1. Co2Ni7 (No. 162): r²SCAN (remark: 66% if the elements aren't told apart) fractional area of the dominant set of symmetry-equivalent faces on the Wulff polyhedron 44 %
2. Cu3Mn2Ta2O12 (No. 201): r2SCAN+U net magnetization 0.16 μB per atom
3. AlNbO3 (No. 4), H at an interstitial site: r2SCAN, against HSE06's band edges depth of the donor charge transition level from the CBM 0.88 eV, distance of the deepest charge transition level from the closer band edge 0.88 eV, acceptor ionisation energy (E_A − E_V) 1.51 eV, formation energy of interstitial H⁺ with the Fermi level at the valence band maximum 0.75 eV
4. MnRuGa2 (No. 139): r²SCAN rigidity modulus 74.7 GPa, Young's modulus 193 GPa
5. TaNb (No. 131), (101)-oriented surface: r²SCAN E_surf 2.46 J/m^2
6. bismuth phosphate (No. 11): r2SCAN+D4 net magnetization 0.00 μB per atom
7. CoNi8Cu6 (No. 164), (0001)-oriented surface, slab: large: RPBE H adsorption energy (RPBE) -0.06 eV, S adsorption energy (RPBE) -0.79 eV, RPBE adsorption energy of H relative to that of S 0.73 eV
8. wolframite-type gallium tantalate, (110)-oriented surface, on: cation: r²SCAN (remark: with the H2O split) H2O adsorption energy (ΔE_ads) at a cationic metal or metalloid center -2.46 eV, adsorption energy difference (H2O minus NH3) at a metal or metalloid cation site 0.01 eV
9. Ra3Mo2O9 (No. 166): r2SCAN+U electronic part of the relative permittivity (ε_el) 4.78, wavenumber of the lowest optical phonon at the Γ point -209 cm⁻¹, maximum phonon frequency ω_max at Γ (with NAC) 845 cm⁻¹
10. MgO (Pm-3m), (100) surface: r²SCAN E_vac − E_F 1.94 eV; vs expt.: MgO (Fm-3m): work function 4.7 eV
11. Cs2TlBiSe3 (P-1): r2SCAN+rVV10 Debye-averaged speed of sound 1.03 km s⁻¹, maximum speed of sound in any direction 2.13 km s⁻¹, min. single-crystal sound speed (all directions) 0.66 km s⁻¹, polycrystalline specific acoustic impedance ρv_L 10.2 MRayl, minimum lattice thermal conductivity at room temperature (Cahill model) 0.18 W/(m K)
12. Mg2ZnBeTe4 (No. 82), Sb atom occupying a Te lattice site: r2SCAN, against HSE06's band edges depth of the donor charge transition level from the CBM 2.67 eV, dopant acceptor level above the VBM 0.93 eV, distance of the deepest charge transition level from the closer band edge 0.93 eV
13. InGa2Te3 (No. 12): r2SCAN+rVV10 heat of formation -0.42 eV/atom
14. lanthanum disilicate (No. 12): DD-RSH-CAM with spin-orbit coupling computed DD-RSH-CAM minimum direct gap minus fundamental gap 0.10 eV
15. Y2In4O9 (No. 165): HSE06 computed smallest valence-to-conduction band separation at the same k-point 3.83 eV
16. Hf7B10N2 (P-6m2), (10-13) surface: r²SCAN E_surf 3.18 J/m^2
17. Co3(BO3)2 (Pnnm): r²SCAN heat of formation -1.78 eV/atom
18. LaNi2Zn5 (No. 71): r²SCAN heat of formation -0.29 eV/atom
19. Bi3CuO6 (P2/m): r2SCAN+U net magnetization 0.00 μB per atom
20. MgNiHfTi3O10 (No. 10): HSE06 volume 11.7 A^3/atom
21. PdAl2 (No. 225), He at an interstitial site: r²SCAN change in total cell magnetisation on addition of one helium atom 0.00 Bohr magnetons
22. Ag2Ta4O11 (No. 15), N atom occupying an O lattice site: r2SCAN, against HSE06's band edges depth of the donor charge transition level from the CBM 2.77 eV, acceptor ionisation energy (E_A − E_V) 0.80 eV, distance of the deepest charge transition level from the closer band edge 0.80 eV
23. Tl7Sc9O24 (No. 2): r²SCAN heat of formation -2.47 eV/atom
24. TlAg31S16 (Imm2), (101) surface: r²SCAN (remark: perhaps lowered by a distortion) E_surf 0.27 J/m^2